First-principles data

Ga2In2BAs5 [I-4m2, #119], (100)-oriented surface, 4.0 Å film by r²SCAN -> surface energy 0.48 J/m²
AlLa3O [Cmcm, #63], (100)-oriented surface, 7.6 Å film by MS-PBEl (remark: doubtful: it includes the strain energy of another functional's geometry) -> surface energy 0.80 J/m²